Computed values

Formula & Symmetry & System & Method & Remark & Result \\
\hline
ZnBe$_3$Te$_4$ & P-43m, #215 & small electron polaron & r2SCAN meta-GGA & no self-trapped carrier was found & trapping energy 0.00 eV \\
(001)-oriented SrCu$_3$O$_4$ surface & P4/mmm, #123 & a half layer of Sr termination above Cu$_3$O$_4$ & r2SCAN meta-GGA & - & azimuthally averaged tensile surface stress -0.2 N/m \\
wurtzite ZnO & P63mc & Li on Zn's site & HSE06 hybrid DFT & a level of Li_Zn(0) may be missing; Li_Zn probably holds its hole too weakly here & net spin magnetic moment m$_s$ at defect charge 0 1 μ_B \\
(101)-oriented FeB-type ThSi surface & - & a half layer of Th termination above Th and, on the other side, a half layer of Th termination above Th and Si & r2SCAN meta-GGA & - & average surface energy 1.47 J m-2; directionally averaged mean tensile surface stress f 1.9 N/m \\
SrAl & P6$_3$/mmc, #194 & - & r²SCAN+rVV10 & - & exfoliation energy per unit area 44.1 meV/Å²; energy cost per atom of exfoliating a layer 193 meV per atom; monolayer density of states at the Fermi level 0.73 per eV per atom; monolayer work function 2.74 eV; layer thickness between outermost atomic planes 4.40 Å \\
EuHg & Pm-3m & (100) surface, ending in half a plane of Hg over Eu & r2SCAN meta-GGA & - & work function 3.53 eV \\
Zn4TeSe3 & P-43m & Te on Zn's site & r²SCAN+rVV10 with HSE06 band edges & - & luminescence band width at 300 K for capture of an electron by the defect with charge +1 0.37 eV \\
La$_3$GaO$_6$ & Cmc2$_1$, #36 & Cr$_{\mathrm{Ga}}$ defect & HSE06 hybrid DFT & - & acceptor ionization energy (-/0) 3.93 eV; (-/0) CTL below the CBM 1.55 eV; (2-/-) CTL above the VBM 4.62 eV; (2-/-) CTL below the CBM 0.86 eV \\
Cr$_2$NiB$_2$ & Immm, #71 & neutral V$_{\mathrm{B}}$ defect, B-rich growth conditions & r2SCAN meta-GGA & - & formation energy E$_f$ 2.01 eV \\
SrNiGe2 & Cmcm & (001) surface, ending in SrNiGe2 over SrNiGe2 & r2SCAN meta-GGA & - & azimuthally averaged tensile surface stress 2.2 N/m \\
(100)-oriented FeCo$_3$Al$_2$ surface & P4/mmm, #123 & a half layer of Co termination above FeAl$_2$ & r2SCAN meta-GGA & - & azimuthally averaged tensile surface stress 1.9 N/m \\
zinc-blende GaAs & F-43m, #216 & nearest-neighbor Si$_{\mathrm{As}}$–Sn$_{\mathrm{Ga}}$ pair & r2SCAN meta-GGA & - & lowest energy found at a separation of 4.7 Å relative to the nearest-neighbor pair (charge state 0) 0.27 eV \\
ZnGa$_2$Se$_4$ & P-42m, #111 & Li$_{\mathrm{Zn}}$ defect, at the defect's most favorable μ limit & r²SCAN with HSE06 band edges & further charges may be stable & formation energy (charge 0, Fermi level at VBM) 0.78 eV; formation energy (charge -1, Fermi level at VBM) 1.39 eV \\
BaCuSeF & P4/nmm, #129 & Cu$_{\mathrm{Ba}}$ defect & r²SCAN with HSE06 band edges & - & acceptor ionization energy (-/0) 0.10 eV; (-/0) CTL below the CBM 2.45 eV; (2-/-) CTL above the VBM 1.52 eV; (2-/-) CTL below the CBM 1.02 eV; (3-/2-) CTL above the VBM 1.63 eV; (3-/2-) CTL below the CBM 0.92 eV \\
Mg0.938Ni0.062S & Fm-3m & random alloy & r2SCAN meta-GGA & - & formation energy -1.59 eV/atom \\
wurtzite AlN & P6$_3$mc, #186 & nearest-neighbor B$_{\mathrm{Al}}$–C$_{\mathrm{N}}$ pair & r2SCAN meta-GGA & B_Al–C_N(+5) has rearranged away from the named sites; B_Al–C_N(+5) may not be converged; C_N(+4) may not be converged & pair binding energy (B$_{\mathrm{Al}}^{+}$ + C$_{\mathrm{N}}^{4+}$ -> (B$_{\mathrm{Al}}$–C$_{\mathrm{N}}$)$^{5+}$, > 0 is attractive) 2.86 eV \\
sulvanite Cu$_3$VS$_4$ & - & F$_{\mathrm{S}}$ defect & r²SCAN with HSE06 band edges & - & luminescence band width at 300 K for capture of an electron by the defect with charge +1 0.19 eV \\
Li$_4$Ca(BO$_3$)$_2$ & Pnnm, #58 & N$_{\mathrm{O}}$ defect, 4g position, fractional coordinates 0.25, 0.86, 0, growth environment where the defect forms most readily & r²SCAN with HSE06 band edges & - & formation energy ΔE$_f$ with the Fermi level at the center of the bandgap 2.01 eV \\
HfRh0.733Co0.267 & Pm-3m & random alloy & r2SCAN meta-GGA & - & mean first-shell distance R for Hf–Rh pairs 2.81 Å; mean first-shell distance R for Hf–Co pairs 2.79 Å \\
brannerite-type ZnV$_2$O$_6$ & C2/m, #12 & F$_{\mathrm{O}}$ defect, site multiplicity 4, Wyckoff letter i, coordinates 0.35, 0, 0.89 & r²SCAN with HSE06 band edges & - & (0/+) CTL above the VBM 2.37 eV; donor ionization energy (0/+) 1.45 eV \\
CaHfS3 & Pnma & Al on Hf's site, in the growth that favours it most & r²SCAN with HSE06 band edges & further charges may be stable & formation energy (charge +3, Fermi level at VBM) -0.17 eV; formation energy (charge +1, Fermi level at VBM) 1.25 eV; formation energy (charge -1, Fermi level at VBM) 1.88 eV \\
(011)-oriented triclinic CaSi$_2$O$_5$ surface & - & Si termination above O, from the bulk band edges & r2SCAN meta-GGA & - & electron affinity χ 1.07 eV \\
Ti$_2$GeSi & P2$_1$/m, #11 & dilute B$_{\mathrm{Si}}$ defect & r2SCAN meta-GGA & with a chemical potential of -0.27 eV for the replaced atom & E$_{sol}$ relative to the pure solute element 0.33 eV \\
monoclinic AgSbS$_2$ & C2/c, #15 & Sn$_{\mathrm{Sb}}$ defect & r²SCAN with HSE06 band edges & - & number of unpaired electrons (q = 0) 1; number of unpaired electrons (q = -1) 0.00 \\